PBE run on ordered Sn₀.₅Si₀.₅O₂ (Cmmm), -0.8% equibiaxial strain in (100) finished: lattice constant a = 6.351 Å, lattice constant b = 6.455 Å, lattice constant c = 2.956 Å, density = 5.776 g/cm³, mean distance to the nearest neighbour = 1.851 Å, shortest distance from Sn to its first shell of neighbours = 2.034 Å
PBEsol run on HfVO₄ (P-4m2) finished: magnetic moment = 0.17 μB per atom